First-principles data

InTe (space group P6_3/mmc), ε_biax = -2.4% in the (0001) plane by PET-MAD-S 1.6+D3(BJ) (machine-learned potential) → energy relative to the unstrained cell 9.239 meV/atom, mean in-plane stress, positive in tension -1.814 GPa
Ba2TiSnO6 (space group P4/mmm), under biaxial strain of -2.4% in the (100) plane, other dimensions fixed by rigid-ion Morse (force field) → energy relative to the unstrained cell 19.14 meV/atom, mean in-plane stress, positive in tension -10.17 GPa
Li2TeO3 (space group Cc), +0.5% biaxial strain in the (100) plane by PET-OMat-S (machine-learned potential) → energy relative to the unstrained cell 0.175 meV/atom, mean in-plane stress, positive in tension 0.418 GPa
ordered Hf0.5Zr0.5NiAl (space group Amm2), under biaxial strain of +2% in the (001) plane, other dimensions fixed by PET-OMat-S (machine-learned potential) → energy relative to the unstrained cell 11.47 meV/atom, mean in-plane stress, positive in tension 5.530 GPa
ordered W0.25Mo0.75O3, 2D sheet, +2% in-plane uniaxial strain perpendicular to the shortest lattice vector, other dimensions fixed by r2SCAN (remark: doubtful) → energy relative to the unstrained cell 4.014 meV/atom
CdZnAsI (space group R3m), ε_biax = -2% in the (0001) plane by PBEsol → energy relative to the unstrained cell 8.398 meV/atom, mean in-plane stress, positive in tension -2.186 GPa
ordered Ta0.5Nb0.5Co3 (space group P-6m2), uniaxially strained by +2.4% along [0001] by PET-OMat-S (machine-learned potential) → energy relative to the unstrained cell 6.779 meV/atom, uniaxial stress, positive in tension 7.393 GPa
ordered AlP0.5As0.25Sb0.25 (space group Pmm2), uniaxially strained by -1.5% along [001] by GFN1-xTB (tight binding) → energy relative to the unstrained cell 0.823 meV/atom, uniaxial stress, positive in tension -0.770 GPa
stage-2 LiC12, +2.4% [1-100] uniaxial strain, lateral dimensions fixed by vdW-DF-C09 (remark: doubtful: it includes the strain energy of another functional's geometry) → energy relative to the unstrained cell -4.227 meV/atom
TaWCo6 (space group P-6m2), -3.6% biaxial strain in the (11-20) plane by EAM (force field) → energy relative to the unstrained cell 1.401 meV/atom, mean in-plane stress, positive in tension -3.347 GPa
Si2GeSn (space group P-4m2), -1% biaxial strain in the (110) plane by PBEsol → energy relative to the unstrained cell 1.995 meV/atom, mean in-plane stress, positive in tension -1.279 GPa
Sn2SiGe3 (space group P3m1), ε_biax = -1.5% in the (0001) plane by GFN1-xTB (tight binding) → energy relative to the unstrained cell 4.401 meV/atom, mean in-plane stress, positive in tension -1.797 GPa
GeSi5 (space group P3m1), uniaxially strained by -1% along [0001] by Tersoff (force field) → energy relative to the unstrained cell 1.073 meV/atom, uniaxial stress, positive in tension -1.676 GPa
wurtzite ZnO (space group P63mc), -1.5% uniaxial strain along [0001] by PBEsol → energy relative to the unstrained cell 1.201 meV/atom, uniaxial stress, positive in tension -2.042 GPa
TiMoSi4 (space group F222), uniaxially strained by +4.5% along [001] by PET-OMat-S (machine-learned potential) → energy relative to the unstrained cell 27.99 meV/atom, uniaxial stress, positive in tension 13.64 GPa
ordered Cs0.5Rb0.5SnBr3 (space group P4/mmm), ε_biax = +1% in the (100) plane by PBE (remark: doubtful) → energy relative to the unstrained cell 1.086 meV/atom